Computed values

r²SCAN+rVV10//PBE0-D3(BJ) gives the gas-phase reaction HfBr4 → HfBr3 + Br (remark: not checked against measurements) an enthalpy of reaction at 298 K of 438.6 kJ mol⁻¹. RPBE//PBE0-D3(BJ) predicts that the gas-phase reaction AlHCl2 → AlCl + HCl (remark: the same calculation in ωB97M-V missed its lab check) has an enthalpy of reaction at 298 K of 188.0 kJ mol⁻¹. r²SCAN-D4//PBE0-D3(BJ) predicts that the gas-phase reaction Ge(iPr)4 → GeH(iPr)3 + propene (remark: not checked against measurements) has an enthalpy of reaction at 298 K of 93.8 kJ mol⁻¹. PW6B95-D3(BJ)//ωB97X-D3(BJ) predicts that the gas-phase ligand exchange MoI4 + AlCl3 → MoClI3 + AlCl2I (remark: not checked against measurements) has a ΔH$_{rxn}$ at 298 K of 22.2 kJ mol⁻¹. PW6B95-D3(BJ)//ωB97X-D3(BJ) gives the gas-phase oxygen transfer WOF4 + CO → WF4 + CO2 (remark: the same calculation in ωB97M-V missed its lab check on transition metals' reaction enthalpies) a ΔH$_{rxn}$ at 298 K of 133.0 kJ mol⁻¹. PW6B95-D3(BJ)//ωB97X-D3(BJ) gives the silylation channel of the gas-phase AlH(CH$_3$)$_2$ + SiH$_2$Cl$_2$ reaction leading to Al(SiHCl$_2$)(CH$_3$)$_2$ + H$_2$ (remark: not checked against measurements) a ΔH$_{rxn}$ at 298 K of 1.6 kJ mol⁻¹. ωB97M-V//PBE0-D3(BJ) gives the gas-phase reaction Si3H8 → SiH3SiHSiH3 + H (remark: not checked against measurements) an enthalpy of reaction at 298 K of 363.5 kJ mol⁻¹. CCSD(T)//PBE0-D3(BJ) gives the gas-phase reaction RhCl(CO)2 + H2 → RhH(CO)2 + HCl (remark: not checked against measurements) an enthalpy of reaction at 298 K of 75.5 kJ mol⁻¹. PBE0-D3(BJ)//ωB97X-D3(BJ) gives the gas-phase reaction Hf(CH3O)3Cp + cyclo[OSiH2OSiH2OSiH2] → Hf(OSiH2OSiH2OSiH2(cyclo[CHCHCHCHCH]))(CH3O)3 (second reactant: a molecular model of a siloxane ring of three Si; surface modeled: silica) (remark: not checked against measurements; the new group bends back onto the metal, which a surface may not allow) a ΔH$_{rxn}$ at 298 K of 24.9 kJ mol⁻¹. CCSD(T)//ωB97X-D3(BJ) predicts that the ligand-exchange pathway from AlH(CH$_3$)$_2$ + Si$_2$H$_6$ to AlH$_2$(CH$_3$) + CH$_3$SiH$_2$SiH$_3$ in the gas phase (remark: not checked against measurements) has a ΔH$_{rxn}$ at 298 K of 5.5 kJ mol⁻¹. PBE0-D3(BJ) gives the gas-phase reaction Ti(NHMe)(NMe2)3 → TiH(NMe2)3 + HN=CH2 (remark: not checked against measurements) an enthalpy of reaction at 298 K of 209.6 kJ mol⁻¹ and a reaction entropy ΔS$_r$ (298 K, 1 bar) of 146 J/(mol K). ωB97M(2)//PBE0-D3(BJ) predicts that the gas-phase reaction AlBrI2 → AlI2 + Br (remark: not checked against measurements) has an enthalpy of reaction at 298 K of 401.5 kJ mol⁻¹. r²SCAN+rVV10//PBE0-D3(BJ) predicts that the gas-phase reaction Al(CH2CHCH2)(CH3)2 → Al(CH3)2 + CH2CHCH2 (remark: not checked against measurements) has an enthalpy of reaction at 298 K of 267.4 kJ mol⁻¹. CCSD(T)//PBE0-D3(BJ) gives the gas-phase reaction TiCp2Me2 + HF → TiCp2MeF + CH4 (remark: not checked against measurements) an enthalpy of reaction at 298 K of -187.6 kJ mol⁻¹. r²SCAN-D4//ωB97X-D3(BJ) predicts that the gas-phase silylation Pt(MeCp)(CH3)3 + SiH2Cl2 → Pt(SiHCl2)(MeCp)(CH3)2 + CH4 (remark: not checked against measurements) has a ΔH$_{rxn}$ at 298 K of -151.4 kJ mol⁻¹. CCSD(T)//ωB97X-D3(BJ) predicts that the gas-phase ligand exchange SiH3N(CH3)2 + Al(CH3)3 → SiH2(CH3)(N(CH3)2) + AlH(CH3)2 (remark: not checked against measurements) has a ΔH$_{rxn}$ at 298 K of -2.5 kJ mol⁻¹. r²SCAN-D4//ωB97X-D3(BJ) (ωB97X-V for some structures) gives the gas-phase oxidative addition Ru(chd)(CO)2 + H2O → RuH(chd)(OH)(CO)2 (chd: 1,3-cyclohexadiene) (remark: the same calculation in ωB97M-V missed its lab check on transition metals' reaction enthalpies; a species has a lower, rearranged form) a ΔH$_{rxn}$ at 298 K of -13.5 kJ mol⁻¹. ωB97M-V//PBE0-D3(BJ) gives the gas-phase reaction Hf(tBu)4 → HfH(tBu)3 + Me2C=CH2 (remark: not checked against measurements) an enthalpy of reaction at 298 K of 94.9 kJ mol⁻¹, a reaction Gibbs energy, Δ$_r$G, at T = 298 K and p = 1 bar of 32 kJ mol⁻¹, a reaction Gibbs energy, Δ$_r$G, at T = 500 K and p = 1 bar of -9 kJ mol⁻¹ and a reaction Gibbs energy, Δ$_r$G, at T = 700 K and p = 1 bar of -49 kJ mol⁻¹. ωB97M(2)//PBE0-D3(BJ) gives the gas-phase reaction Ti(NMe2)3(StBu) → Ti(NMe2)3(SH) + Me2C=CH2 (remark: not checked against measurements) an enthalpy of reaction at 298 K of 67.6 kJ mol⁻¹. r²SCAN-D4//PBE0-D3(BJ) predicts that the gas-phase reaction Al(dmap)(CH3)2 → Al(CH3NCH2CH(CH3)O)(CH3)2 + CH3 (dmap: 1-dimethylamino-2-propoxide) (remark: not checked against measurements) has an enthalpy of reaction at 298 K of 280.9 kJ mol⁻¹. ωB97M-V//ωB97X-D3(BJ) gives the ligand-exchange pathway from NbCl$_5$ + Zn(C$_2$H$_5$)$_2$ to Nb(C$_2$H$_5$)Cl$_4$ + Zn(C$_2$H$_5$)Cl in the gas phase (remark: not checked against measurements) a ΔH$_{rxn}$ at 298 K of -65.1 kJ mol⁻¹, a reaction Gibbs free energy (T = 100 °C, p = 1 bar) of -66.6 kJ mol⁻¹, a reaction Gibbs free energy (T = 200 °C, p = 1 bar) of -67.3 kJ mol⁻¹, a reaction Gibbs free energy (T = 300 °C, p = 1 bar) of -68.0 kJ mol⁻¹ and a reaction Gibbs free energy (T = 400 °C, p = 1 bar) of -68.7 kJ mol⁻¹. RPBE//PBE0-D3(BJ) gives the gas-phase reaction WOF → WO + F (remark: spin-orbit coupling is treated only roughly; a ground state's spin is unsure) an enthalpy of reaction at 298 K of 569.9 kJ mol⁻¹. RPBE//PBE0-D3(BJ) gives the gas-phase reaction Al(EtCp)I2 → AlI2 + EtCp (remark: not checked against measurements) an enthalpy of reaction at 298 K of 236.6 kJ mol⁻¹. optB88-vdW//PBE0-D3(BJ) predicts that the gas-phase reaction CH3C(CH2)OH → CH3C(CH2)O + H has an enthalpy of reaction at 298 K of 341.1 kJ mol⁻¹. PBE0-D3(BJ) predicts that the gas-phase reaction Mg(hfac)2 + H2O → Mg(OH)(hfac) + Hhfac (hfac: hexafluoroacetylacetonato) (remark: not checked against measurements) has an enthalpy of reaction at 298 K of 158.3 kJ mol⁻¹ and a reaction entropy ΔS$_r$ (298 K, 1 bar) of 70 J/(mol K). r²SCAN-D4//ωB97X-D3(BJ) (ωB97X-V for some structures) gives the gas-phase oxidative addition MoCp(CO)(NO) + CH4 → MoH(CH3)Cp(CO)(NO) (remark: the same calculation in ωB97M-V missed its lab check on transition metals' reaction enthalpies) a ΔH$_{rxn}$ at 298 K of -41.6 kJ mol⁻¹. r²SCAN-D4//PBE0-D3(BJ) predicts that the gas-phase reaction SiCl3(NiPr2) → SiHCl3 + iPrN=CMe2 (remark: not checked against measurements) has an enthalpy of reaction at 298 K of 133.0 kJ mol⁻¹. r²SCAN-D4//PBE0-D3(BJ) predicts that the gas-phase reaction C2H2 → CHC + H has an enthalpy of reaction at 298 K of 544.4 kJ mol⁻¹. ωB97M(2)//PBE0-D3(BJ) predicts that the gas-phase reaction In(OiPr)3 → InH(OiPr)2 + Me2CO (remark: not checked against measurements) has an enthalpy of reaction at 298 K of 74.8 kJ mol⁻¹. ωB97M-V//PBE0-D3(BJ) predicts that the gas-phase reaction Se(OtBu)2 → Se(OH)(OtBu) + Me2C=CH2 (remark: not checked against measurements) has an enthalpy of reaction at 298 K of 72.9 kJ mol⁻¹, a reaction Gibbs energy, Δ$_r$G, at T = 298 K and p = 1 bar of 15 kJ mol⁻¹, a reaction Gibbs energy, Δ$_r$G, at T = 500 K and p = 1 bar of -27 kJ mol⁻¹ and a reaction Gibbs energy, Δ$_r$G, at T = 700 K and p = 1 bar of -68 kJ mol⁻¹. PW6B95-D3(BJ)//ωB97X-D3(BJ) predicts that the gas-phase reaction MoO2Br2 + Si(OH)3(Si(OH)3) → Mo(OSi(OH)3)2Br2 (second reactant: a molecular model of an oxygen vacancy, which is an Si-Si bond; surface modeled: silica) (remark: not checked against measurements; the new group bends back onto the metal, which a surface may not allow) has a ΔH$_{rxn}$ at 298 K of -303.9 kJ mol⁻¹. r²SCAN-D4//PBE0-D3(BJ) predicts that the gas-phase reaction GaH2Et → GaH3 + C2H4 (remark: not checked against measurements) has an enthalpy of reaction at 298 K of 117.3 kJ mol⁻¹.